First-principles data

compound, space group, system, method, remark, result
Al₂SbBi, No. 115, -, rev-vdW-DF2, -, cell volume per atom 31.9 A^3/atom
Ge₅Si, No. 44, under biaxial strain of +1% in the (001) plane, SevenNet-0 (machine-learned potential), -, strain-induced change in total energy 1.137 meV/atom; mean in-plane stress (negative in compression) 0.775 GPa
Pb₂MgF₆, No. 164, constrained to the Ca₂MgF₆ lattice, HSE06@PBE, -, calculated band gap 5.54 eV
In₃Al₃P₂As₄, No. 8, under biaxial strain of +1.6% in the (010) plane, PBEsol+D3, -, reciprocal of the direction-averaged inverse hole effective mass 0.152 m₀
Mn₃Co₆In₂Sb, No. 164, -, PBE, -, maximum atom-resolved spin moment 3.093 μB
HfZr2SiO8, P-4m2, -, PBEsol, doubtful, reciprocal of the direction-averaged inverse hole effective mass 1.365 m₀
ordered AlTe₀.₅Se₀.₅, No. 160, -, PBE+D3(BJ), doubtful, CBM effective mass 0.40 m₀
HfSi3C2Ge2, P3m1, at 3 GPa, PBE, -, density of states within about 0.2 eV of the Fermi energy 0.341 states/eV per atom
Bi2Se3, -, sheet, PBEsol, -, average nearest-neighbor distance ⟨dNN⟩ 2.885 Å; thickness excluding van der Waals radii 6.986 Å; length of lattice vector a 4.107 Å; average Se-site bond length (first coordination sphere) 2.948 Å
Zn5S3Te2, I4/mmm, -, PET-OMat-S (machine-learned potential), -, frequency of the lowest Γ-point optical mode (negative values denote imaginary frequencies) -130.0 cm^-1
ordered InAl₀.₅Ga₀.₅O₃, No. 146, -, BLYP, doubtful: it includes the strain energy of another functional's geometry, formation energy per atom -2.02 eV/atom
VTaC₂, No. 123, -, PBEsol, -, density of states within about 0.2 eV of the Fermi energy 0.493 states/eV per atom; average vF 5.294 10⁵ m/s; modulus of rigidity (Hill average) 228.0 GPa; VRH-averaged elastic modulus E 555.3 GPa; c11 630.6 GPa; c12 237.5 GPa